DFT results

1. bare h-La2O3(0001), C atom (in C2H6N; bonded to 3 H and N) of the adsorbed product of the step SiMe3(NMe2) → SiMe3* + NMe2*, coverage 0.83 per nm²: r2SCAN ΔSCF on r2SCAN+rVV10 geometries (remark: its lab check passed, but had no case like this; the product may have lower forms; a little less sure, as it converged slowly) core-level C 1s binding energy (from the vacuum level of the adsorbate-free surface, calibrated to one measured line) 289.71 eV
2. HfO2 (polar orthorhombic, No. 29) doped with Lu and Nb on 3.12% and 3.12% of the cation sites respectively, stress-free, one quasi-random Hf30LuNbO64 cell, single domain, axis 1 the long one and 3 along the polarization as counted from fluorite: DFT-LDA (remark: not checked against measurements) elastic constant C11 425 GPa, elastic constant C22 414 GPa, elastic constant C33 398 GPa, elastic constant C23 139 GPa, elastic constant C13 134 GPa, elastic constant C12 171 GPa
3. gaseous CCl2Br⁻, singlet, anion of: bromodichloromethyl radical: ωB97X-D3(BJ) zero-point energy 0.144 eV
4. the gas-phase reaction CHCCHCHCCH → CHCCHCCCH + H: RPBE//PBE0-D3(BJ) reaction enthalpy at 298 K 383.2 kJ/mol